[r2SCAN, from the optical spectrum] rhombohedral Co13Fe4Sm2 (R3m, no. 160): intraband plasma energy ħω_p = 3.34 eV
[r²SCAN] orthorhombic GeN2Ti4 (Cmcm, no. 63): r2SCAN superconducting coherence length in the clean limit = 3042 nm, clean-limit London penetration depth (r2SCAN) = 78 nm, electron–phonon coupling constant times mean square phonon energy in r2SCAN = 497 meV², logarithmic average phonon frequency ω_log = 30.8 meV
[r²SCAN] U3Ni3Sn4 (I-43d), (110) surface: surface energy = 1.29 J/m²
[r²SCAN] cubic FeMn7 (Im-3m, no. 229): modulus of elasticity in shear = 59 GPa, modulus of elasticity = 146 GPa
[r²SCAN] FeZrSbO6 (P21/c), (031) surface: surface energy = 1.38 J/m²
[r2SCAN+D4] Y2GeBr2 (R-3m): bulk modulus B = 25 GPa
[r²SCAN] monoclinic CdCu2S3SeSn (Cm, no. 8): lattice contribution to the thermal conductivity along a at 300 K (Boltzmann transport, r2SCAN functional) = 5.80 W/m-K, lattice contribution to the thermal conductivity along b at 300 K (Boltzmann transport, r2SCAN meta-GGA) = 5.00 W/m-K, c-axis κ_lat at 300 K from first-principles Boltzmann transport (r²SCAN) = 5.08 W/m-K, phonon mean free path at 50% cumulative lattice thermal conductivity at 300 K (BTE, r2SCAN) = 166.5 nm, isotopically pure average lattice thermal conductivity at 300 K (r2SCAN, BTE) = 5.22 W/m-K, four-phonon scattering fraction for heat-carrying modes at 300 K from the Boltzmann transport equation with r2SCAN = 19.2 %
[r2SCAN+U+rVV10] monoclinic Cl8Li3Mn2 (P2/c, no. 13), temperature: 300 (remark: without scattering by spins): r2SCAN+U Boltzmann-transport lattice thermal conductivity κ_l along the highest-κ direction at 300 K = 1.69 W/m-K, average κ_L at 300 K without isotope scattering (r2SCAN+U, phonon BTE) = 1.25 W/m-K, κ_L along a at 300 K (BTE, r2SCAN+U) = 0.72 W/m-K, lattice contribution to the thermal conductivity along b at 300 K (Peierls–Boltzmann equation, r2SCAN with a Hubbard U correction) = 1.69 W/m-K, lattice thermal conductivity along the c axis at 300 K (BTE, r2SCAN+U) = 1.32 W/m-K